DFT results

HSE06 gives hexagonal TlLa$_2$RbSe$_4$ (space group P$\bar{6}$m2) an E$_{form}$ of -1.82 eV/atom.

r2SCAN gives orthorhombic Al$_2$MgSe$_4$ (space group Ima2) (Ima2 ordering) an E$_{form}$ of -1.12 eV/atom.

r²SCAN+D3(BJ) predicts that C28H32CdO9 (space group C2) (remark: doubtful: the cell isn't fully relaxed) has an E$_{form}$ of -0.38 eV/atom.

MACE-MPA-0 (machine-learned potential) gives Y3PdAg2 (space group P4/mmm) an E$_{form}$ of -0.53 eV/atom.

vdW-DF-cx predicts that trigonal TiNb$_2$Ba$_3$O$_9$ (space group P$\bar{3}$m1) (remark: doubtful: it includes the strain energy of another functional's geometry) has an E$_{form}$ of -3.38 eV/atom.

SCAN gives monoclinic VKS$_2$O$_8$ (space group C2/m) (remark: doubtful: it includes the strain energy of another functional's geometry) an E$_{form}$ of -2.02 eV/atom.

rev-vdW-DF2 predicts that BaCoNi3O8 (space group R-3m) (remark: doubtful: it includes the strain energy of another functional's geometry) has an E$_{form}$ of -1.39 eV/atom.

SevenNet-l3i5 (machine-learned potential) gives trigonal Ru$_7$Ti$_5$ (space group P$\bar{3}$m1) an E$_{form}$ of -0.30 eV/atom.

MACE-MPA-0 (machine-learned potential) predicts that hexagonal AlPtMn (space group P6$_3$/mmc) has an E$_{form}$ of -0.67 eV/atom.

PBEsol gives hexagonal W$_3$Te$_4$ (space group P6$_3$/m) an E$_{form}$ of 0.21 eV/atom.

MACE-MPA-0 (machine-learned potential) predicts that Fe5Ni6Si (space group C2/m) has an E$_{form}$ of -0.13 eV/atom.

optB86b-vdW gives orthorhombic Zr$_3$SiP (space group Cmcm) (remark: doubtful: it includes the strain energy of another functional's geometry) an E$_{form}$ of -0.97 eV/atom.

r2SCAN gives cubic ZrPt (space group Pm$\bar{3}$m) an E$_{form}$ of -0.99 eV/atom. In experiments on ZrPt (Cmcm), the formation enthalpy is -190 kJ/mol.

PBEsol gives HfTa3V4 (space group P4/mmm) an E$_{form}$ of 0.08 eV/atom.

PBEsol+D3 predicts that RbCuC2 (space group P42/mmc) has an E$_{form}$ of 0.42 eV/atom.

HSE06 predicts that PbCd2Te3 (space group P3m1) has an E$_{form}$ of -0.46 eV/atom.

r²SCAN+D3(BJ) gives Ga4Ge4Te3S (space group Pm) an E$_{form}$ of -0.33 eV/atom.

HSE06 predicts that monoclinic CrSbS$_2$ (space group C2/m) has an E$_{form}$ of -0.67 eV/atom.

r²SCAN-L predicts that trigonal ordered Hf$_{0.5}$Ti$_{0.5}$As$_{0.5}$Sb$_{0.5}$ (space group P3m1) (P3m1 ordered phase, 38% dissimilar pairs) (remark: doubtful: it includes the strain energy of another functional's geometry) has an E$_{form}$ of -0.76 eV/atom.

WC predicts that hexagonal PbTi$_4$SiN$_2$ (space group P$\bar{6}$m2) (remark: doubtful: it includes the strain energy of another functional's geometry) has an E$_{form}$ of -1.16 eV/atom.

TM gives TaNb2N3 (space group R32) an E$_{form}$ of -1.28 eV/atom.

r²SCAN+D4+SOC predicts that monoclinic In$_3$BN$_2$Sb$_2$ (space group Pm) (remark: doubtful: it includes the strain energy of another functional's geometry) has an E$_{form}$ of -0.05 eV/atom.

PET-OMat-S (machine-learned potential) gives orthorhombic ZrMnLiS$_4$ (space group Imma) (remark: doubtful: it relaxed to a cell whose proportions differ from the given one's by over 8%) an E$_{form}$ of -1.17 eV/atom.

vdW-DF-cx gives PbSi5 (space group Fmm2) (remark: doubtful: it includes the strain energy of another functional's geometry) an E$_{form}$ of 0.31 eV/atom.